| Crystal | Space group | Functional | Result |
|---|---|---|---|
| orthorhombic HfIn5Pd6 | Cmmm, No. 65 | r2SCAN | shear modulus 35.2 GPa; Young's modulus 97.2 GPa; Poisson ratio 0.38; density 11 g/cm³; hydrostatic bulk modulus 134 GPa; universal anisotropy index 1.9 |
| trigonal INiO6Ra | P312, No. 149 | r2SCAN | formation energy -1.27 eV/atom |